{"compound": "Sr2CuZn", "space_group": "R3m", "system": "uniaxial strain ε = +3.6% along [11-20]", "method": "HSEsol", "volume [Å³/atom]": 33}
{"compound": "Ni4SnSiO8", "space_group": "F-43m", "system": "at 2 GPa", "method": "r2SCAN meta-GGA", "lowest zone-center optical phonon frequency (negative if imaginary) [cm⁻¹]": 149.1}
{"compound": "NbCo4Al5", "space_group": "P4/mmm", "method": "MACE-MPA-0 (machine-learned potential)", "incompressibility [GPa]": 187}
{"compound": "LaCoBN", "space_group": "P4/nmm", "method": "PET-OMAD-S (machine-learned potential)", "remark": "without LO-TO splitting", "highest phonon wavenumber at q = 0 (without LO–TO splitting) [cm⁻¹]": 950}